DFT results

crystal, space group, system, method, workfunction [eV]
Fe₃N, "C222₁, no. 20", "(001) slab, terminated by 3 Fe over N", r2SCAN meta-GGA, 4.63